We ran HSE06 on an O vacancy near the interface of amorphous Al2O3 on bixbyite In2O3(001) (4.8 Å into the bixbyite In2O3 from interface 2, at a site bonded to 4 In) (remark: one site in one model; not converged with the cell's size; this method missed its lab check) and found that its +1/0 CTL referenced to the VBM of amorphous Al2O3 is 2.05 eV and its Ec − E(+1/0), amorphous Al2O3 is 3.39 eV.
When O_i near the a-Al2O3/a-SiO2 interface (host a-Al2O3, depth from interface 1: 2.0 Å, bonded neighbors: 3 Al at q = +2, 4 Al at q = -2) is calculated with HSE06 (remark: one site in one model; one charge is only metastable; the glass itself may hold the carrier; includes a wider rearrangement of the stack; the defect moves or rebonds away from this site; not converged with the cell's size; this method missed its lab check), the +2/+1 CTL referenced to the VBM of amorphous Al2O3 is -0.39 eV, the Ec − E(+2/+1), amorphous Al2O3 is 5.82 eV, the +2/+1 CTL referenced to the VBM of amorphous SiO2 is 0.13 eV and the Ec − E(+2/+1), amorphous SiO2 is 7.34 eV.
When V_As near the Al2O3/As-terminated In0.5Ga0.5As(001) interface (9.7 Å deep in In0.5Ga0.5As, measured from interface 1 (upper As-terminated (001) face of In0.5Ga0.5As against Al2O3), 2 Ga + 2 In neighbours) is calculated with HSE06 (remark: one site in one model; one charge is only metastable; the defect moves or rebonds away from this site; not converged with the cell's size; this method missed its lab check), the -2/-3 CTL referenced to the VBM of amorphous Al2O3 is 4.91 eV and the Ec − E(-2/-3), amorphous Al2O3 is 0.52 eV.
We ran HSE06 on a near-interface O interstitial at Al2O3 on GaN(0001) (interface 1: Ga-polar GaN (0001) vs. amorphous Al2O3, site 3.8 Å inside the Al2O3, bonded to 2 Al + 1 O when charged 0, to 3 Al when charged -2) (remark: one site in one model; a metastable level; this method missed its lab check) and found that its -1/-2 CTL referenced to the VBM of amorphous Al2O3 is 1.70 eV and its Ec − E(-1/-2), amorphous Al2O3 is 3.73 eV.
When C_i near the Al2O3/4H-SiC(0001) interface (0.5 Å into the amorphous Al2O3 from interface 2, the C face, (000-1), of 4H-SiC against Al2O3, bonded to 1 C + 3 Si at charge +2, bonded to 2 Al + 1 C + 1 Si at charge -4) is calculated with HSE06 (remark: one site in one model; a metastable level; includes a wider rearrangement of the stack; involves a charge that breaks a bond of the interface's own; not converged with the cell's size; this method missed its lab check), the -1/-2 CTL referenced to the VBM of amorphous Al2O3 is 3.33 eV and the Ec − E(-1/-2), amorphous Al2O3 is 2.11 eV.
When interstitial hydrogen near the interface between Al2O3 and Ge(001) (d = 7.0 Å into Ge, interface 2, lower Ge (001)/Al2O3, q = +1: bonded to 2 Ge, q = -1: bonded to 1 Ge) is calculated with HSE06 (remark: one site in one model; a metastable level; this method missed its lab check), the 0/-1 CTL referenced to the VBM of amorphous Al2O3 is 2.34 eV and the Ec − E(0/-1), amorphous Al2O3 is 3.10 eV.
We ran HSE06 on interstitial oxygen near the interface between Al2O3 and Si(001) (0.6 Å into the Si from interface 2, the lower (001) face of Si against Al2O3, bonded to 2 Si at charge 0, bonded to 2 Al at charge -2) (remark: one site in one model; one charge is only metastable; not converged with the cell's size; its depth differs with its charge; this method missed its lab check) and found that its 0/-2 CTL referenced to the VBM of amorphous Al2O3 is 4.76 eV and its Ec − E(0/-2), amorphous Al2O3 is 0.68 eV.